Calculated properties

formula, space group, system, functional, remark, result
Cu at the coincidence interface of Mo(110) with N-terminated wurtzite AlN(000-1), -, "one solute atom per 0.84 nm², matched at 6:5 surface cells, rotated by 19.5°, AlN strained by 1.4% and -0.6%", r2SCAN, "not checked against measurements; an idealized interface, with no sites tried inside the AlN", solute segregation energy to the lowest-energy site from a substitutional site in bulk Mo (negative if bound) -0.92 eV
reaction SiH3CH3* → CH3* + SiH3* on Si-terminated CoSi2(111) precovered with 3.4 acac per nm², -, "1.49 nm² cell, acac: acetylacetonate", r2SCAN+rVV10//rev-vdW-DF2, "the same calculation in rev-vdW-DF2 missed its lab check on clean surfaces' barriers; the layer has a lower arrangement that the search missed; the surface itself rearranges; the layer rearranges into a higher form than its reference, and a lower one may exist; the barrier may be too low, as DFT didn't follow the whole path", energy of the activated complex relative to the reactant in the gas phase 0.73 eV
hexagonal lanthanum(III) oxide, "P3̄m1, No. 164", "substitutional Zr on the La site paired with substitutional Hf on the La site, charge +1, spin 1/2, about Cs symmetry, nucleus: La with 7 O at 2.39 to 2.83 Å, 5.09 Å from the atom with the most spin", HSE06, this charge is never the stable one, site spin magnetisation (Voronoi-cell integration) 0.038 electrons; net p-electron spin within the atom's projector augmented-wave sphere 0.001 electrons; integrated d spin density inside the atomic PAW sphere 0.015 electrons; f component of the site's PAW-sphere spin magnetisation 0.005 electrons
InGaZnO₄ in the amorphous state, -, "Zn atom (bonded to 4 O; to 5 O without the defect; 2.36 Å from the defect) at an O vacancy (charge +2; the missing O was bonded to 1 In and 2 Zn; nearest metals Zn at 2.0 Å, In at 2.2 Å, Zn at 2.4 Å, Ga at 2.7 Å and Ga at 2.7 Å)", r2SCAN, "not checked against measurements; a learned potential made the glass; without the cell's charged background, about 0.2 eV higher per unit of positive charge; with the core hole its sign may differ", initial-state Zn 1s core-level shift (CLS) from the mean Zn binding energy in the defect-free film 0.28 eV; change in the atom's initial-state Zn 1s binding energy on introducing the defect 0.32 eV
α-molybdic oxide, -, Ar interstitial defect, r2SCAN+rVV10, -, "d_min(Ar–O), q = +2 2.39 Å; d_min(Ar–O), q = 0 2.56 Å"
AlN(0001) with 3/4 ML of F (1 ML = one per top-layer Al atom), -, "surface Al atom (bonded to 3 N and F; 1.8 Å below the adsorbate-free surface's top heavy atom) beside intact adsorbed TiCl4, surface coverage 1.00 nm⁻²", HSE06 ΔSCF on r2SCAN+rVV10 geometries, "its lab check passed, but had no case like this; the slab has an unscreened polarization field; the slab's own field lowers the top's lines by roughly 0.55 eV against the substrate's; its calibration, in a metal, may not carry over; a bond of the surface opens", "Al 2p3/2 BE (vs. E_vac of the adsorbate-free surface, one-point calibration to experiment) 80.97 eV"
amorphous gallium zinc oxide with an atomic Ga:Zn ratio of 1:5, -, "Zn atom (bonded to 4 O; 3.40 Å from the defect) at an O vacancy (charge +2; the missing O was bonded to 4 Zn; nearest metals Zn at 2.1 Å, Zn at 2.4 Å, Zn at 2.6 Å, Zn at 3.0 Å and Ga at 3.2 Å)", HSE06 on r2SCAN geometries, such values missed their lab check; a learned potential made the glass; includes a lasting rearrangement of the glass, ⁶⁷Zn quadrupolar coupling constant C_Q 29.6 MHz
amorphous indium gallium oxide with an atomic In:Ga ratio of 2:1, -, "O atom (bonded to 3 In and 1 Ga; 3.15 Å from the defect) at interstitial H (charge -1; as a hydroxyl; nearest metals In at 2.5 Å, Ga at 2.7 Å, In at 2.8 Å, In at 2.8 Å and Ga at 2.9 Å)", LAK on r2SCAN geometries, "such values missed their lab check; a learned potential made the glass; it may ionize in a larger cell; metals trap two of the electrons, and in HSE06 such forms are almost never as stable as charge +1; includes a lasting rearrangement of the glass", ¹⁷O QCC (C_Q) 2.44 MHz
hafnium zirconate, "Pc, No. 7", "substitutional W on the Hf site paired with substitutional Ga on the Hf site, polar orthorhombic phase, Hf and Zr in alternate (001) planes, charge -2, spin 3/2, about C1 symmetry, nucleus: O with 2 Zr at 2.11 to 2.23 Å, 1 W at 2.19 Å and 1 Hf at 2.26 Å, 2.19 Å from the atom with the most spin", PBEsol on HSE06 geometries, -, isotropic hyperfine interaction with the oxygen-17 nucleus -2.82 MHz; uniaxial hyperfine constant b of the oxygen-17 nucleus (A∥ = a + 2b) 1.61 MHz; ¹⁷O NQCC -1.87 MHz; site spin magnetisation (Voronoi-cell integration) 0.087 electrons
bare (0001)-oriented β-Si₃N₄ surface, -, "C atom (bonded to 3 H and C; 1.9 Å above the adsorbate-free surface's top heavy atom; one of 2 alike) of intact adsorbed SiH3(NiPr2), surface coverage 0.67 nm⁻²", r2SCAN ΔSCF on r2SCAN+rVV10 geometries, "its lab check passed, but had no case like this; the surface is metastable, as it has a lower form; at best metastable, as a reacted form is lower", "C 1s BE (vs. E_vac of the adsorbate-free surface, one-point calibration to experiment) 290.99 eV"
baddeleyite-type hafnium dioxide, -, "substitutional S on the O site paired with substitutional Al on the Hf site, charge 0, spin 1/2, on the O site with 3 Hf at a mean 2.08 Å, about C1 symmetry, nucleus: O with 3 Hf at 2.09 to 2.12 Å, 3.04 Å from the atom with the most spin", r2SCAN on HSE06 geometries, this charge is never the stable one, ¹⁷O NQCC 1.53 MHz; site spin magnetisation (Voronoi-cell integration) 0.023 electrons
"AbBcA BaCcB configuration of double-layer In₂S₃ (α-In₂Se₃ structure type, outer cations tetrahedral, inner cations octahedral)", -, "P = 8 GPa along the layer normal, ABC notation starting at the bottom, uppercase for anion sites", rev-vdW-DF2 with spin-orbit coupling, "not checked against measurements; a layer's own planes slip at some shifts, so it may keep its form only by symmetry", valence band edge E_v relative to the upper vacuum level (at fractional position 0.41 along the line from Γ to K) -5.025 eV; VBM weight on layer 1 from the bottom 49 %; VBM weight on layer 2 from the bottom 51 %; E_CBM(Γ) − E_vac (top side) -4.644 eV; wavefunction weight on layer 1 from the bottom at the conduction band edge E_c 51 %; wavefunction weight on layer 2 from the bottom at the conduction band edge E_c 49 %